DFT results

- BaLuO6I [P312, no. 149], (0001)-plane biaxial strain: +3%: DFT-PBEsol theoretical band gap 1.96 eV
- SiGe [P-3m1]: DFT-r2SCAN lattice constant a 3.907 Å, lattice constant c 6.460 Å, density 3.917 g/cm³, mean distance to the nearest neighbour 2.396 Å
- YRu2GeSi [I4mm], +1% biaxial strain in the (001) plane: HSE12+SOC energy relative to the unstrained cell 3.471 meV/atom, mean in-plane stress, positive in tension 3.284 GPa
- ordered Zn0.25Hg0.75Se [P-43m, no. 215]: DFT-PBEsol highest zone-centre vibration of the computed cell 196.1 cm⁻¹, energy of mixing from ZnSe and HgSe in the F-43m structure 10.93 meV/atom
- LiFeBr4 [I-4]: HISS magnetic moment 0.83 μB/atom
- PtNi3Al4 [Im-3m, no. 229]: rMS-RPBEl formation energy -0.76 eV/atom
- Si3CGe2 [I-4m2, no. 119], -3.6% strain along [110], no Poisson relaxation: GFN1-xTB (tight binding) lowest optical phonon at the zone centre (negative if imaginary) 77.42 cm⁻¹
- La2ScAg [P4mm]: N12 density of states within about 0.2 eV of the Fermi level 1.670 states/eV per atom, mean Fermi velocity 2.320 10⁵ m/s, Drude plasma energy (mean over directions) 3.373 eV, Drude plasma energy (in the basal plane) 3.481 eV, Drude plasma energy (along c) 3.145 eV, resistivity times mean free path, ρλ (mean over directions) 12.50 10⁻¹⁶ Ω m²
- CaAg2In [Fm-3m, no. 225], under 3 GPa: r2SCAN-L volume 20.8 Å³/atom
- RbCdInI6 [P312, no. 149]: DFT-PBEsol elastic constant C13 8.19 GPa, elastic constant C33 9.25 GPa, elastic constant C44 4.35 GPa, Poisson's ratio (Hill average) 0.335, longitudinal speed of sound in a polycrystal 1.893 km/s, transverse speed of sound in a polycrystal 0.943 km/s
- Ba3Mg4O7 [Immm]: DFT-r2SCAN density 4.423 g/cm³, mean distance to the nearest neighbour 2.163 Å, lattice constant a 3.531 Å, lattice constant b 4.667 Å, lattice constant c 28.30 Å, mean distance from the Mg site to its 6 nearest neighbours 2.387 Å
- La3YO6 [P3m1, no. 156]: WC theoretical smallest direct gap 3.885 eV
- elemental bromine [Fmmm, no. 69], under 2 GPa: HISS theoretical band gap 0.81 eV
- BeCd2Zn2Te5 [Imm2, no. 44]: DFT-r2SCAN (remark: without LO-TO splitting) highest zone-center phonon 435 cm-1
- Ca2Y6Ga3Si [I4mm, no. 107]: DFT-r2SCAN density 4.274 g/cm³, mean distance to the nearest neighbour 3.116 Å, lattice constant a 4.980 Å, lattice constant c 26.66 Å, mean distance from the Ca site to its 14 nearest neighbours 3.953 Å
- In3BP4 [P-4m2, no. 115]: DFT-PBEsol formation energy 0.02 eV/atom